rev-vdW-DF2 run on Cs2TiS3 (space group Cmcm, no. 63) finished: total magnetic moment per atom = 0.00 μ_B/atom
r2SCAN+U run on MgNi2GeO5 (space group Imma, no. 74) finished: formation energy = -1.89 eV per atom
r2SCAN+rVV10 run on LiYZrON2 (space group Imm2) finished: density = 5.05 g/cm3, energy above the convex hull of competing phases = 48 meV/atom, E_coh = 6.31 eV per atom
r2SCAN run on ThBe2C2 (space group I4/mcm, no. 140) finished: density = 7.46 g/cm3, E_coh = 6.07 eV per atom, density of states at the Fermi level = 0.051 per eV per atom
r2SCAN+U run on CaTiP2O6 (space group P2_1, no. 4) finished: density = 3.06 g/cm3, energy above the convex hull of competing phases = 86 meV/atom
r2SCAN run on Sr3GaO2 (space group Cmcm, no. 63) finished: mean atomic volume = 21.1 Å³/atom
r2SCAN run on BaZnO (space group P4/nmm, no. 129) finished: mean atomic volume = 20.1 Å³/atom
r2SCAN run on CsTi3Bi5 (space group P6/mmm) finished: total magnetic moment per atom = 0.00 μ_B/atom